According to rSCAN, RbTlGa2Se2Te2 (No. 22) (remark: doubtful: it includes the strain energy of another functional's geometry) has a mixing enthalpy with respect to Fmmm TlGaSeTe and Fmmm RbGaSeTe of 2.313 meV/atom.